Simulation summary

* C-doped Σ7 (21-30)[0001] symmetric tilt grain boundary of hcp Ru, one solute atom per 0.61 nm²: RPBE (remark: only its sign in r2SCAN was checked against measurements; the host has moments that may be an artifact) Rice-Wang ΔW_sep per solute, no solute migration to a better surface site after cleavage (< 0 embrittling) -0.04 eV